Crystal, Space group, Theory, Result
KTi₃Si₂O(PO₄)₆, "P3̄1c, No. 163", r2SCAN+U, calculated total gap width in the non-metallic spin channel 3.89 eV
Ti3Ir2Au, P4/mmm, DFT-r2SCAN, N(EF) including spin-orbit coupling 0.74 per eV per atom
MgMnIr₂, "P4/mmm, No. 123", DFT-r2SCAN, electronic DOS at the Fermi energy 0.42 per eV per atom
KGdFeO₃, "Cmcm, No. 63", r2SCAN+U, average volume of potassium atoms by Bader partitioning 21.7 Å³; average volume of gadolinium atoms by Bader partitioning 15.0 Å³; average volume of iron atoms by Bader partitioning 12.9 Å³; average volume of oxygen atoms by Bader partitioning 18.0 Å³
ZnAu₂(SO₄)₄, "Fdd2, No. 43", r2SCAN shifted to the HSE06 gap, lowest photon energy with direct absorption coefficient α_dir ≥ 1 μm⁻¹ 3.70 eV; calculated E_onset − Eg 0.12 eV; lowest photon energy with direct absorption coefficient α_dir ≥ 10 μm⁻¹ 3.79 eV; α at 589 nm (direct transitions only) 0.00 per μm; theoretical maximum power conversion efficiency of a 0.5 μm thick solar cell from direct absorption 0.6 %
MgIn₄Bi₃, "P1̄, No. 2", r2SCAN+rVV10, N(EF) including spin-orbit coupling 0.37 per eV per atom
V₂FeCo₂, "Cmc2₁, No. 36", DFT-r2SCAN, atomic volume 12 Å³/atom
Tl3NpSe4, C2/c, r2SCAN+rVV10, minimum thallium–selenium bond distance d_min 2.71 Å; minimum neptunium–selenium bond distance d_min 2.82 Å
Ag₃GaS₃, "P2₁/c, No. 14", DFT-HSE06, calculated Eg^dir 1.51 eV; bandgap calculated with spin–orbit coupling (SOC) 1.31 eV
RbCe₂Br₇, "Cmmm, No. 65", r2SCAN+U, atomic volume 40 Å³/atom
LiNiF₄, "C2/m, No. 12", r2SCAN+U, EFG tensor eigenvalue Vzz for Li -0.045 ×10²¹ V/m²; electric field gradient asymmetry η at the lithium nucleus 0.47; magnitude of CQ(Li) 0.044 MHz; Li NQR frequency ν_NQR (highest line) 0.023 MHz; EFG tensor eigenvalue Vzz for Ni -7.57 ×10²¹ V/m²; electric field gradient asymmetry η at the nickel nucleus 0.30
NaLi₃Ge₂, "Pnma, No. 62", DFT-r2SCAN, shortest Ge–Ge distance 2.38 Å; shortest Li–Li distance 2.59 Å; minimum lithium–germanium bond distance d_min 2.68 Å; minimum sodium–germanium bond distance d_min 3.03 Å
FeIr4Ga3, P4/mmm, DFT-r2SCAN, crystal density 15.6 g/cm3
HfMnSb₂, "P3̄m1, No. 164", DFT-r2SCAN, average volume of hafnium atoms by Bader partitioning 16.1 Å³; average volume of manganese atoms by Bader partitioning 13.7 Å³; average volume of antimony atoms by Bader partitioning 32.0 Å³
RuCu₄Zn₅, "Pmmm, No. 47", DFT-r2SCAN, elastic stiffness C11 190 GPa; elastic stiffness C12 145 GPa; elastic stiffness C13 107 GPa; elastic stiffness C22 148 GPa; elastic stiffness C23 138 GPa; elastic stiffness C33 190 GPa
Sr₃Cu₂Cd₂P₄, "P3̄m1, No. 164", r2SCAN with spin–orbit coupling, valence-band spin splitting Δv 0.00 meV; valence-band linear Rashba/Dresselhaus spin-splitting coefficient 0.00 eV Å; conduction-electron spin splitting 0.00 meV; conduction-band spin-splitting coefficient α 0.00 eV Å
Cs2NaAu2, C2/c, DFT-r2SCAN, unscreened Drude ħω_p 2.00 eV; smallest principal Drude plasma energy ħω_p 1.67 eV; energy of the lowest plasmon mode 6.25 eV; solar-weighted absorptance of an optically thick sample 69 %; luminous transmittance T_lum for a 10 nm thin film 64 %; width of the hyperbolic frequency range 0.00 eV
EuCo₂Al₉, "P6/mmm, No. 191", DFT-r2SCAN, absorption cross section per unit volume of a small sphere in water from 400 to 700 nm 10 μm²/μm³; absorption cross section per unit volume of a small sphere in water from 700 to 1350 nm 3.1 μm²/μm³
SrWON₂, "P1, No. 1", DFT-HSE06, "calculated Eg^dir 1.42 eV; bandgap calculated with spin–orbit coupling (SOC) 1.41 eV; calculated direct gap Eg,dir with spin-orbit coupling included 1.41 eV"
LaY₂Al₉, "R3̄m, No. 166", DFT-r2SCAN, position of the reflectivity dip 410 nm; dip reflectance 61 %
Fr₂Ga₂As₂Se, "C2/m, No. 12", r2SCAN+rVV10, minimum gallium–selenium bond distance d_min 2.46 Å; minimum gallium–arsenic bond distance d_min 2.51 Å; minimum francium–selenium bond distance d_min 3.50 Å
Sr₂Pd₄GeBi₃, "P4̄m2, No. 115", DFT-r2SCAN, N(EF) including spin-orbit coupling 0.51 per eV per atom
BiSn₂S₄, "R3̄m, No. 166", r2SCAN+rVV10, electronic DOS at the Fermi energy 0.60 per eV per atom
Sr₂(OH)₂ICl, "P3m1, No. 156", r2SCAN shifted to the HSE06 gap, ordinary refractive index at 589 nm 1.77; index of refraction for c-polarized light (589 nm) 1.79
In12Ga4Rh2O15, Pmn21, DFT-r2SCAN, density of states effective mass for electrons 1.1 m_e; effective DOS Nc (T = 300 K) 2.8e+19 cm^-3; ΔE to next CB 0.00 eV; effective hole mass 2.0 m_e; hole DOS mass mdh 4.3 m_e; Nv at 300 K 2.3e+20 cm^-3
CuMnHfSe4, Imma, DFT-r2SCAN, average volume of copper atoms by Bader partitioning 15.3 Å³; average volume of manganese atoms by Bader partitioning 11.6 Å³; average volume of hafnium atoms by Bader partitioning 13.2 Å³; average volume of selenium atoms by Bader partitioning 28.8 Å³
LaMn₂Si₂, "I4/mmm, No. 139", DFT-r2SCAN, heat of formation -0.6 eV/atom
K₂CdSiO₄, "Pca2₁, No. 29", DFT-r2SCAN, distance to the convex hull 1 meV per atom; cohesive energy per atom 4.57 eV/atom; crystal density 3.73 g/cm3
CaPtSb, "P6̄m2, No. 187", DFT-r2SCAN, absorptive part of the interband relative permittivity at 3 eV 11; absorptive part of the interband relative permittivity at 5 eV 7.1
Zr4RhPd, P4/mmm, DFT-r2SCAN, electronic DOS at the Fermi energy 0.76 per eV per atom
Fr₂AmO₃, "Cmc2₁, No. 36", DFT-r2SCAN, average volume of francium atoms by Bader partitioning 38.4 Å³; average volume of americium atoms by Bader partitioning 18.4 Å³; average volume of oxygen atoms by Bader partitioning 18.0 Å³
La₂GaAl₇, "P4mm, No. 99", DFT-r2SCAN, La 5d electron count per atom (filled states) 2.2; normalized first moment of the occupied La 5d projected density of states about EF -2.45 eV; La 4f electron count per atom (filled states) 0.2; normalized first moment of the occupied La 4f projected density of states about EF -1.33 eV; Ga 4s electron count per atom (filled states) 1.0; normalized first moment of the occupied Ga 4s projected density of states about EF -7.17 eV